Computed values

When Ge substituting for Al in ZnAl2 (Immm) (1 in 18) is calculated with RPBE, the DOS within ~0.4 eV of EF is 0.338 states/eV per atom. When HgSiN2 (R3m) is calculated with TPSS (remark: doubtful: the average over energy may be far from the value at the Fermi level itself, and can even change the other way), the DOS within ~0.4 eV of EF is 0.089 states/eV per atom. When substitutional silver on the platinum site in Mo6IrPt (Pm-3, #200) (on 1 of 4 sublattice sites) is calculated with AM05 (remark: doubtful: the average over energy may be far from the value at the Fermi level itself, and can even change the other way), the DOS within ~0.4 eV of EF is 1.071 states/eV per atom. When Ti3Ni3Cd2Si (Amm2, #38) is calculated with r2SCAN meta-GGA, the DOS within ~0.4 eV of EF is 0.667 states/eV per atom. We ran MS2 on substitutional phosphorus on the sulfur site in Al2CS (R3m, #160) (doped with 25% phosphorus) and found that its DOS within ~0.4 eV of EF is 0.179 states/eV per atom. When a neutral cobalt vacancy in inverse Heusler Mn2CoSi (32-site supercell) is calculated with DFT (PBEsol) (remark: doubtful), the DOS within ~0.4 eV of EF is 0.655 states/eV per atom, the total magnetization of the cell is 20.87 μ_B and the maximum atom-resolved spin moment is 2.721 μ_B. We ran RPBE on Cl substituting for Te in a sheet of HfTeS2 (25% Cl) and found that its DOS within ~0.4 eV of EF is 0.158 states/eV per atom. We ran revPBE on Nb2WTaMo (Amm2, #38) and found that its DOS within ~0.4 eV of EF is 0.776 states/eV per atom.